At the PBE0-D3(BJ)/SMD//B3LYP-D4 with no outer waters level, the aqueous conversion of [Ge(H2SiO4)(OH)4]²⁻ (trigonal bipyramidal, singlet, ligand bound by 1 O, protonated at O ×2) to [GeO(H2SiO4)(OH)2]²⁻ (tetrahedral, singlet, ligand bound by 1 O, protonated at O ×2) (balanced by liquid water; ligand, in any protonation state: silicate) (remark: not checked against measurements) shows a standard Gibbs energy difference (products − reactants) at 25 °C of 5.0 kJ mol⁻¹. According to RPBE + defect scattering theory, the Al vacancy in NiAl in Pm-3m, cubic (remark: not checked against measurements) has a dρ_0/dc (c → 0) of 4.98 μΩ cm per at.%.